Al₃InP₂As₂(11-20) surface (space group R3m, #160), film thickness 4.0 Å
functional: DFT (PBEsol)
calculated smallest direct gap: 2.080 eV

Ga₃InP₃Sb(11-20) surface (space group P3m1, #156), film thickness 6.0 Å
functional: HISS+SOC
calculated smallest direct gap: 1.462 eV

half-Heusler TiRhSb (space group F-43m), (110) surface, 10.7 Å film
functional: HSE06 hybrid DFT
calculated smallest direct gap: 0.641 eV

Ga₃In₅Te₂Se₆ (space group Cm, #8), sheet, 1 monolayer
functional: HSE06+D3
calculated smallest direct gap: 2.401 eV